Computed values

amorphous HfO2 with 6.7 OH per nm², reaction C5H9O2* + H2O → tBuCOOH + OH* at a full inhibitor layer of pivalic acid (bound by tBuCOOH + OH* → C5H9O2* + H2O; 3.3 per nm²), 1.19 nm² cell by HSE06-D3(BJ)//r2SCAN+rVV10 (remark: r2SCAN+rVV10 missed its lab check on layers' densities and losses; a higher saddle may lie on the way; includes a rearrangement of the surface; one patch of a glass that a learned potential made) → activation barrier relative to the adsorbed state 1.10 eV
clean TiN(100) surface, reaction [C4H9S]* + WOCl4 → Cl* + [C4H9S]WOCl3 at a full inhibitor layer of butanethiol (bound by BuSH → C4H9S* + ½ H2; 5.6 per nm²), 10 Pa gas pressure, 1.78 nm² cell by transition-state theory on rev-vdW-DF2//r2SCAN+rVV10 (remark: not checked against measurements; from a constrained structure, not a true saddle; the reference layer relaxed to a lower form; the top may be a constrained point on the way into the layer; with estimated vibrations) → log10 of the reactive sticking probability at 400 °C -17.4